Calculated properties

1. BaSrCaFeO6 [F-43m], neutral hydrogen interstitial (H_i), 30-atom supercell, elemental reference states: r²SCAN E_f -1.8 eV
2. Y4Pd3Ge [Pmm2], neutral yttrium vacancy (VY) (next to 1 Ge and 6 Pd), 32-atom supercell, elemental reference states: r²SCAN E_f 2.9 eV
3. Mg4IrCu3 [P4/mmm], neutral magnesium vacancy (VMg), 32-atom supercell, elemental reference states: GGA-PBEsol E_f 1.8 eV
4. TaNb4VN6 [R3], neutral tantalum vacancy (Vac_Ta), 48-atom supercell, elemental reference states: r²SCAN+SOC E_f 2.6 eV
5. AgCu2SbTe4 [I-42m], neutral silver vacancy (VAg), 40-atom supercell, elemental reference states: HSE (remark: doubtful: it includes the strain energy of another functional's geometry) E_f 0.9 eV
6. Ti2Rh9Zn [P4/mmm], neutral rhodium vacancy (VRh) (site 3 of 4), 48-atom supercell, elemental reference states: r²SCAN E_f 2.3 eV
7. Y2Cu3GaGe4 [P-4m2], neutral germanium antisite on the copper site (GeCu) (4-fold site), 30-atom supercell, elemental reference states: BEEF-vdW (remark: doubtful: it includes the strain energy of another functional's geometry) E_f 2.1 eV
8. Sc5Te2 [Cmcm], neutral Sc vacancy (site 2 of 5), 28-atom cell, Sc-rich: GGA-PBEsol (remark: doubtful: it relaxed to a cell whose proportions differ from the given one's by over 8%) E_f 0.7 eV
9. NbMo3As6 [Cm], neutral niobium antisite on the arsenic site (NbAs) (site 6 of 6), 30-atom supercell, elemental reference states: HSE (remark: doubtful: it includes the strain energy of another functional's geometry) E_f 2.2 eV
10. IrPtGe [F-43m], neutral Ge-on-Pt antisite, 24-atom cell, from the pure elements: HSE (remark: doubtful: it includes the strain energy of another functional's geometry) E_f 1.9 eV
11. AgCu2 [I4/mmm], neutral silver vacancy (VAg), copper-rich, 27 atoms/cell: r²SCAN E_f 1.0 eV
12. HgIn2S4 [I4_1/amd], neutral indium vacancy (VIn), 28-atom supercell, elemental reference states: GGA-PBEsol (remark: doubtful) E_f 5.4 eV
13. NbTi3O8 [Cm], neutral oxygen vacancy (VO) (site 6 of 8), 36-atom supercell, elemental reference states: HSE (remark: doubtful: it includes the strain energy of another functional's geometry) E_f 5.6 eV
14. Au2Cu [P-62m], neutral Cu vacancy (site 2 of 2), 27-atom cell, Au-rich: HSE (remark: doubtful: it includes the strain energy of another functional's geometry) E_f 0.4 eV
15. La2CuAl3 [P6_3/mmc], neutral copper vacancy (VCu), 36-atom supercell, elemental reference states: PET-OMAD-S (machine-learned potential) E_f 1.5 eV
16. Ca2Mg6Y [P6/mmm], neutral magnesium vacancy (VMg), 27-atom supercell, elemental reference states: OFR2 (remark: doubtful: it includes the strain energy of another functional's geometry) E_f 1.1 eV
17. PtCu2Al [I-4m2], neutral platinum vacancy (VPt), 32-atom supercell, elemental reference states: GGA-PBEsol E_f 2.4 eV
18. Mg4Pd3Au [R-3m], neutral palladium vacancy (VPd) (site 2 of 2), 32-atom supercell, elemental reference states: GAM (remark: doubtful: it includes the strain energy of another functional's geometry) E_f 2.3 eV
19. Fe4CoNi7 [P-1], neutral Fe-on-Ni antisite (site 4 of 4), 24-atom cell, from the pure elements: r²SCAN E_f 0.0 eV
20. ordered Sn0.0625Ge0.9375 [Cm], neutral lithium interstitial (Li_i), tin-rich, 48 atoms/cell: HSE (remark: doubtful: it includes the strain energy of another functional's geometry) E_f 0.3 eV
21. Zr2Ga [P6_3/mmc], neutral zirconium interstitial (Zr_i), gallium-rich, 36 atoms/cell: HSE (remark: doubtful: it includes the strain energy of another functional's geometry) E_f 5.4 eV
22. CeOsSi3 [I4mm], neutral cerium vacancy (VCe), 25-atom supercell, elemental reference states: rVV10 (remark: doubtful: it includes the strain energy of another functional's geometry) E_f 4.2 eV
23. BaGa4O7 [C2/c], neutral Ga vacancy (site 2 of 2), 24-atom cell, from the pure elements: r²SCAN E_f 10.1 eV
24. Mg3Cd3Zn2S8 [P-4], neutral zinc interstitial (Zn_i), 32-atom supercell, elemental reference states: WC (remark: doubtful: it includes the strain energy of another functional's geometry) E_f 2.6 eV